Simulation summary

formula & symmetry & system & method & remark & result \\
\hline
wurtzite AlN & P63mc & Ca on Al's site next to Zn on Al's site, in its lowest form at each charge & r²SCAN & the spin is unsure; not checked against measurements & charge-state +1 relaxation volume, Fermi level pinned to the valence band edge 15.4 Å³; trace of the relaxation volume tensor for q = +1, E$_{F}$ at the CBM 22.1 Å³; dE_f/dε_∥ ((001) biaxial strain, tension positive, charge state +1, E$_{F}$ = E$_{VBM}$) -286 meV/%; dE_f/dε for uniaxial stress ∥ [100] (ε > 0 in tension, q = +1, E$_{F}$ = E$_{VBM}$, min. over orientations) -104 meV/%; maximum strain derivative of the defect formation energy over orientations, uniaxial tension along [100], charge state +1, Fermi level at the VBM -101 meV/% \\
reactant complex of the gas-phase oxidative addition Rh(Me-amd)(CO) + CH$_{4}$ → RhH(Me-amd)(CH$_{3}$)(CO) (Me-amd = N,N'-dimethylacetamidinate) & - & singlet; Me-amd: N,N'-dimethylacetamidinate & ωB97X-D3(BJ) & - & d(C–H) for the bond broken by the reaction 1.13 angstrom; bond order (Mayer) of the C–H bond broken on going from reactants to products 0.85; Rh–C separation for the bond created by the reaction 2.42 angstrom; Mayer bond order of the Rh–C bond formed in the reaction 0.23; Rh–H separation for the bond created by the reaction 1.91 angstrom; Mayer bond order of the Rh–H bond formed in the reaction 0.19 \\
Ge dangling bond (backed by two Ge and one Si) with N in place of the Ge near the interface of SiO2 on relaxed Si0.25Ge0.75(001) & - & 0.5 Å into the Si0.25Ge0.75 from interface 2 & HISS & one site in one model; not checked against measurements & passivation reaction energy (negative if exothermic) exchanging atoms with N2 molecules and Ge (Fermi level at mid-gap of Si0.25Ge0.75) 0.83 eV \\
the reactant complex of the gas-phase ligand exchange WO(CH3)3Cl + Al(CH3)3 → WO(CH3)4 + Al(CH3)2Cl & - & singlet & r²SCAN-D4//ωB97X-D3(BJ) & not checked against measurements & H(298 K) − ΣH(free reactants, 298 K) -63.2 kJ mol⁻¹ \\
IrO$_{2}$ & P4$_{2}$/mnm & In diffusing by the vacancy mechanism, on Ir's site, paired with a vacancy of Ir & optB86b-vdW on r²SCAN geometries & the same calculation in r2SCAN missed its lab check & activation energy of diffusion at a fixed vacancy concentration 4.45 eV \\
the reaction Rh(acac)(cod)* → Rh(CH3C(O)CHC(CH2)O)(cod)* + H* on Rh(111) precovered with 5.1 O per nm² & - & 1.57 nm² cell, acac: acetylacetonate, cod: 1,5-cyclooctadiene & rev-vdW-DF2 & this method missed its lab check on clean surfaces' barriers; any barrier to entering the layer is left out & saddle-point energy with respect to the gaseous reactant -1.32 eV \\
Ge & - & Na substitutional, charge -3, Na relaxed off the site, like an interstitial beside a vacancy, no free-carrier scattering, 1e20 defects/cm³, 300 K, relaxation-time approximation & r²SCAN + T-matrix and Boltzmann transport & this method missed its lab check on dopants that give free carriers; rough, as an atom is too loosely held to be harmonic & frequency below which phonons contribute 50% of κ$_{L}$ 0.85 THz; mean free path below which phonons carry 50% of the heat 830 nm \\
reaction Al(CH3)3* → Al(CH3)2* + CH3* on Al-terminated γ-TiAl(110) precovered with 3.7 CH3CH(CH3)O per nm² & - & 1.37 nm² cell & harmonic transition-state theory on RPBE//rev-vdW-DF2 & the layer rearranges into a higher form than its reference, and a lower one may exist; the search may have missed a lower arrangement of the layer; the barrier may be far too high, as the top wasn't joined to the reactant; no saddle, as the path falls straight to the products & log10 of the backward rate constant in site⁻¹ s⁻¹ at 300 °C and unit coverages -0.9; log10 of the probability of reaction per impinging gas molecule at 300 °C, provided the layer does not block it -24.4 \\
AlClF$_{2}$* → AlClF* + F* on the Al-terminated Ni$_{2}$Al$_{3}$(10$\bar{1}$1) surface & - & - & harmonic transition-state theory on rev-vdW-DF2 & this method missed its lab check on barriers & base-10 logarithm of the forward reaction rate constant in s⁻¹ at 200 °C 7.6; base-10 logarithm of the forward reaction rate constant in s⁻¹ at 300 °C 8.6; base-10 logarithm of the forward reaction rate constant in s⁻¹ at 400 °C 9.3; log10 of the backward rate constant in site⁻¹ s⁻¹ at 300 °C and unit coverages 11.1; base-10 logarithm of the reactive sticking coefficient at 300 °C 0.0 \\
monoclinic HfO$_{2}$ & P2$_{1}$/c & Cu interstitial, charge +1, no free-carrier scattering, 1e20 defects/cm³ & HSE06 (partly with r²SCAN force constants) + T-matrix and Boltzmann transport & the same calculation in r2SCAN missed its lab check on dopants that give free carriers; the defect's scattering is probably a little low; the host's anharmonic force constants fit less well than usual; rough, as an atom is too loosely held to be harmonic & defect contribution to the mean phonon scattering rate at 1.5 THz 8.0 ns⁻¹; defect contribution to the mean phonon scattering rate at 2 THz 6.9 ns⁻¹; defect contribution to the mean phonon scattering rate at 3 THz 40 ns⁻¹; defect contribution to the mean phonon scattering rate at 4 THz 51 ns⁻¹; defect contribution to the mean phonon scattering rate at 6 THz 78 ns⁻¹; defect contribution to the mean phonon scattering rate at 8 THz 65 ns⁻¹ \\
initially clean Mo(110) with 10.7 H atoms added per nm² & - & recoil ejection of Mo from the surface, kick along the outward normal to the Mo atom, which has 10 Mo-Mo and 3 Mo-H bonds to the surface and lies 1.06 Å below the highest atom, 0.84 nm² cell at 0 K, one trajectory after a recoil of 8.651 eV & r²SCAN molecular dynamics & - & upward displacement of the Mo atom at 13.95 fs 0.56 angstrom; upward displacement of the Mo atom at 27.15 fs 1.05 angstrom; upward displacement of the Mo atom at 42.55 fs 1.56 angstrom; upward displacement of the Mo atom at 57.95 fs 2.01 angstrom; upward displacement of the Mo atom at 77.75 fs 2.50 angstrom; upward displacement of the Mo atom at 104.15 fs 3.03 angstrom \\
ordered Mg$_{0.125}$Zn$_{0.875}$Se & F$\bar{4}$3m & B interstitial, an ordered alloy & r²SCAN with HSE06 band edges & a lower state may be missing & lowest stable charge state q -1 e \\
a-Si$_{3}$N$_{4}$ surface at coverages of 4.3 nm⁻² for NH$_{2}$ and 4.3 nm⁻² for NH & - & etch step (*N)2(*NH)Si(OH) + H2O(g) + H2O(g) → (*N)2Si(OH)2···*NH2 + H2O(g) (H2O adding across the Si-N back bond (to *NH), with a second H2O as the proton's relay), at the Si that starts bonded to O at 1.64, N at 1.71, N at 1.79 and N at 1.86 Å, 1.16 nm² cell & r²SCAN+rVV10 & its edge-sharing tetrahedra may be unusually reactive; one patch of a glass that a learned potential made; one site of one small amorphous model; other bonds change too; the surface is metastable, as it has a lower form & ΔE$_{ZPE}$ (separated reactants → separated products) 0.12 eV \\
a-In-Ga-O (cation ratio In:Ga = 2:1) & - & O atom (bonded to 1 In and 2 Ga; to 2 In and 2 Ga without the defect; 2.98 Å from the defect) at interstitial H (charge -1; as a hydroxyl; nearest metals In at 2.8 Å, In at 2.9 Å, Ga at 2.9 Å, In at 3.0 Å and In at 3.1 Å) & HSE06 on r²SCAN geometries & such values missed their lab check; a learned potential made the glass; metals trap two of the electrons, and in HSE06 such forms are almost never as stable as charge +1; includes a lasting rearrangement of the glass; the sign means little, as η is near 1 & C_Q(¹⁷O) -4.29 MHz \\
MoS$_{2}$ monolayer with 8.6 added H atoms/nm² & - & recoil ejection of H2S from the surface, kick along the outward normal to the group H2S as a whole, which has 1 S-Mo bond to the surface and whose S lies 0.66 Å below the highest atom, 1.40 nm² cell at 0 K & RPBE on r²SCAN geometries & not checked against measurements & frozen-geometry removal energy E$_{rem}$ of neutral H$_{2}$S -0.21 eV \\
Si-H scission in the SiGe cluster model SiH(GeH$_{3}$)$_{2}$-H by H2O, assisted by NH$_{3}$, in water & - & 3 further explicit waters, etchant at 1 mol/L, associative path & B3LYP-D4/C-PCM & this method missed its lab check; rough, as its top isn't a saddle & Gibbs free energy rise ΔG (25 °C, between the two barrier-defining points of ωB97M-V) 116.4 kJ mol⁻¹ \\